According to DFT-HSE06, Ge on Si's site next to interstitial H in diamond cubic Si (Fd-3m) (net spin 0 μB at charge +1 and 1 μB at charge 0) (remark: one charge is never the lowest (negative U); such values missed their lab check) has a relaxation energy (charge +1, from the geometry of charge 0) of 0.04 eV, a Huang Rhys factor (charge +1, from the geometry of charge 0) of 1.5, an effective phonon energy (charge +1, along the +1/0 configuration coordinate) of 28 meV, a relaxation energy (charge 0, from the geometry of charge +1) of 0.04 eV, a Huang Rhys factor (charge 0, from the geometry of charge +1) of 1.4 and an effective phonon energy (charge 0, along the +1/0 configuration coordinate) of 25 meV.
At the DD-r²SCAN level, Hf-site Os in m-hafnium oxide (net spin moment: 0 μB for charge -2, 1 μB for charge -3) (remark: a lower electronic state was found; one charge is never the lowest (negative U); from an extrapolated curve; such values missed their lab check) shows a relaxation energy (charge -3, from the geometry of charge -2) of 2.99 eV.
At the HISS level, Pd on Al's site in α-Al2O3 (R-3c) (net spin 2 μB at charge -1 and 1 μB at charge -2) (remark: such values missed their lab check) shows a relaxation energy (charge -1, from the geometry of charge -2) of 1.61 eV, a Huang Rhys factor (charge -1, from the geometry of charge -2) of 35, an effective phonon energy (charge -1, along the -1/-2 configuration coordinate) of 39 meV, a relaxation energy (charge -2, from the geometry of charge -1) of 1.60 eV, a Huang Rhys factor (charge -2, from the geometry of charge -1) of 38 and an effective phonon energy (charge -2, along the -1/-2 configuration coordinate) of 35 meV.
At the DFT-HSE06 level, Cd on Si's site in 4H-SiC (P63mc) (on the hexagonal site of Si, net spin 1 μB at charge -1 and 0 μB at charge -2) (remark: such values missed their lab check) shows a relaxation energy (charge -1, from the geometry of charge -2) of 0.30 eV, a Huang Rhys factor (charge -1, from the geometry of charge -2) of 4.5, an effective phonon energy (charge -1, along the -1/-2 configuration coordinate) of 55 meV, a relaxation energy (charge -2, from the geometry of charge -1) of 0.33 eV, a Huang Rhys factor (charge -2, from the geometry of charge -1) of 4.8 and an effective phonon energy (charge -2, along the -1/-2 configuration coordinate) of 60 meV.
At the DFT-r2SCAN level, Ca on Ga's site next to a vacancy of N in wurtzite GaN (P63mc) (net spin 0 μB at charge +2 and 1 μB at charge +1) (remark: such values missed their lab check) shows a relaxation energy (charge +2, from the geometry of charge +1) of 0.70 eV, a Huang Rhys factor (charge +2, from the geometry of charge +1) of 32, an effective phonon energy (charge +2, along the +2/+1 configuration coordinate) of 18 meV, a relaxation energy (charge +1, from the geometry of charge +2) of 0.85 eV, a Huang Rhys factor (charge +1, from the geometry of charge +2) of 36 and an effective phonon energy (charge +1, along the +2/+1 configuration coordinate) of 20 meV.
At the DD-r²SCAN level, an O vacancy defect paired with Si-site Sn in α-quartz silica (net spin moment: 0 μB for charge +2, 1 μB for charge +1) (remark: it has rearranged away from the named sites; one charge is never the lowest (negative U); an unsure charge correction; such values missed their lab check) shows a relaxation energy (charge +2, from the geometry of charge +1) of 2.24 eV and a relaxation energy (charge +1, from the geometry of charge +2) of 3.30 eV.
At the HISS level, interstitial Ir in beta-Si3N4 (P63/m) (net spin 2 μB at charge +1 and 1 μB at charge 0) (remark: such values missed their lab check) shows a relaxation energy (charge +1, from the geometry of charge 0) of 1.66 eV, a Huang Rhys factor (charge +1, from the geometry of charge 0) of 99, an effective phonon energy (charge +1, along the +1/0 configuration coordinate) of 15 meV, a relaxation energy (charge 0, from the geometry of charge +1) of 1.13 eV, a Huang Rhys factor (charge 0, from the geometry of charge +1) of 63 and an effective phonon energy (charge 0, along the +1/0 configuration coordinate) of 15 meV.
At the DD-r²SCAN level, O-site C in monoclinic gallium oxide (on O bonded to 3 Ga at 1.91 Å on average, magnetization 0 μB per cell at charge +2 and 1 μB per cell at charge +1, not the lowest-energy form at charge +1) (remark: one charge is never the lowest (negative U); such values missed their lab check) shows a relaxation energy (charge +2, from the geometry of charge +1) of 1.47 eV, a Huang Rhys factor (charge +2, from the geometry of charge +1) of 36, an effective phonon energy (charge +2, along the +2/+1 configuration coordinate) of 36 meV, a relaxation energy (charge +1, from the geometry of charge +2) of 1.37 eV, a Huang Rhys factor (charge +1, from the geometry of charge +2) of 36 and an effective phonon energy (charge +1, along the +2/+1 configuration coordinate) of 33 meV.
At the DFT-r2SCAN level, O-site S in IGZO (P2/m) (ordered cation arrangement, at the O site with 1 Ga and 3 In nearest neighbours, mean distance 2.15 Å, net magnetization 0 μB in charge state +6 and 1 μB in charge state +5, metastable structure in charge state +6) (remark: it has rearranged away from the named sites; the same atoms are lower as another defect; one charge is never the lowest (negative U); an unsure charge correction; such values missed their lab check) shows a relaxation energy (charge +6, from the geometry of charge +5) of 1.74 eV, a Huang Rhys factor (charge +6, from the geometry of charge +5) of 46, an effective phonon energy (charge +6, along the +6/+5 configuration coordinate) of 35 meV and an effective phonon energy (charge +5, along the +6/+5 configuration coordinate) of 25 meV.
At the HISS level, Sn-site W in cassiterite (tin dioxide) (net spin moment: 0 μB for charge +2, 1 μB for charge +1) (remark: such values missed their lab check) shows a relaxation energy (charge +2, from the geometry of charge +1) of 0.99 eV, a Huang Rhys factor (charge +2, from the geometry of charge +1) of 21, an effective phonon energy (charge +2, along the +2/+1 configuration coordinate) of 40 meV, a relaxation energy (charge +1, from the geometry of charge +2) of 0.99 eV, a Huang Rhys factor (charge +1, from the geometry of charge +2) of 22 and an effective phonon energy (charge +1, along the +2/+1 configuration coordinate) of 40 meV.